{"formula": "rhombohedral SnCr4Se8", "sg": "R-3m, rhombohedral", "case": "neutral selenium vacancy (V_Se) (site 1 of 2), 26-atom cell, μ_i = μ_i(pure element)", "xc": "DFT-LDA", "remark": "doubtful: it includes the strain energy of another functional's geometry", "defect formation energy [eV]": 1.38}
{"formula": "orthorhombic potassium sulfhydrate", "sg": "Cmcm, orthorhombic", "case": "phosphorus substituting for sulfur (P_S), 1 out of 8", "xc": "SCAN", "total magnetic moment per cell [μB]": 1, "largest local magnetic moment (spin contribution) [μB]": 0.359}
{"formula": "orthorhombic Cu4Pt2Co", "sg": "Immm, orthorhombic", "xc": "MACE-MPA-0 (machine-learned potential)", "min. optical phonon freq. at Γ (imag. as negative) [1/cm]": 46.39}
{"formula": "Ga3AlP2Sb2", "sg": "R3m", "case": "(11-20) surface, 10.2 Å film", "xc": "r2SCAN meta-GGA", "mean distance to the closest neighbouring atom [Å]": 2.423, "geometric slab thickness excluding atomic radii [Å]": 9.198, "minimum interatomic distance [Å]": 2.316}
{"formula": "orthorhombic silver orthothiophosphate", "sg": "Pmn21, orthorhombic", "case": "indium substituting for silver (In_Ag) (site 1 of 2), 1 out of 12", "xc": "WC", "remark": "doubtful: it includes the strain energy of another functional's geometry", "substitution energy E_sub [eV]": -0.02}
{"formula": "orthorhombic VTi2Ge6", "sg": "C222, orthorhombic", "case": "neutral germanium vacancy (Vac_Ge) (next to 5 Ge, 4 Ti and 1 V), 36-atom cell, μ_i = μ_i(pure element)", "xc": "r2SCAN meta-GGA", "defect formation energy [eV]": 1.69}
{"formula": "monoclinic Ag2MgSiSSe3", "sg": "Cm, monoclinic", "case": "(0 1 0) facet, slab thickness = 12.2 Å", "xc": "HSE06 hybrid DFT", "E_vac − E_CBM [eV]": 3.94}
{"formula": "monoclinic Zr3Sn2Se8", "sg": "C2/m, monoclinic", "case": "(1 1 0) facet, slab thickness = 20.0 Å", "xc": "r2SCAN meta-GGA", "valence band maximum below the vacuum level [eV]": 5.41}
{"formula": "hexagonal AlAuNiZr", "sg": "P-6m2, hexagonal", "case": "neutral zirconium vacancy (V_Zr) (8-fold site), 32-atom cell, μ_i = μ_i(pure element)", "xc": "r2SCAN+SOC", "remark": "doubtful: it includes the strain energy of another functional's geometry", "defect formation energy [eV]": 3.37}
{"formula": "cubic CaHe2ZrF6", "sg": "Fm-3m, cubic", "case": "(1 1 0) facet, slab thickness = 6.0 Å", "xc": "HSE12", "calculated direct band gap [eV]": 9.422}
{"formula": "orthorhombic In6Mg2Sr", "sg": "Immm, orthorhombic", "case": "(1 0 0) facet, slab thickness = 6.7 Å", "xc": "r2SCAN meta-GGA", "remark": "doubtful: the cells may differ in a second way, such as a distortion that only some of them made, so their differences needn't come from the stated change", "electron work function [eV]": 3.63}
{"formula": "tetragonal ZnRh2", "sg": "I4/mmm, tetragonal", "case": "indium substituting for zinc (In_Zn), 1 out of 9", "xc": "r2SCAN meta-GGA", "DOS near E_F (about ±0.4 eV) [states/eV per atom]": 1.105}
{"formula": "monoclinic In8Mg3Ca3", "sg": "C2/m, monoclinic", "case": "neutral oxygen interstitial (O_i), 28-atom cell, μ_i = μ_i(pure element)", "xc": "HSE06 hybrid DFT", "remark": "doubtful: it includes the strain energy of another functional's geometry", "defect formation energy [eV]": -4.51}
{"formula": "tetragonal AlCuMg2", "sg": "P4mm, tetragonal", "case": "(1 1 0) facet, slab thickness = 4.2 Å", "xc": "HSE06 hybrid DFT", "remark": "doubtful: it includes the strain energy of another functional's geometry", "γ_surf [J m⁻²]": 0.88}
{"formula": "monoclinic BiLaRb2Se4", "sg": "P2/m, monoclinic", "xc": "TM", "calculated largest spacing between adjacent energy levels near the Fermi level [eV]": 1.897, "calculated energy gap between occupied and unoccupied states [eV]": 1.897}
{"formula": "Ca2CoC", "sg": "I-42d", "case": "Ti substituting for Ca, 1 in 12", "xc": "r2SCAN meta-GGA", "substitution energy E_sub [eV]": 0.50}